Calculated properties

clean (10$\bar{1}$0) surface of wurtzite ZnO, surface Zn atom (bonded to 3 O, and to S of the adsorbate; 0.1 Å above the adsorbate-free surface's top heavy atom; Zn-O 1.91 to 2.01 Å, Zn-adsorbate S 2.43 Å) beside reacted H2S (split into SH (on Zn) and H (on O)), adsorption density 0.75 nm⁻² / HSE06 ΔSCF on r2SCAN+rVV10 geometries (remark: its lab check passed, but had no case like this; other products may be lower) / core-level Zn 2p3/2 binding-energy shift (relative to the substrate's own line) 0.19 eV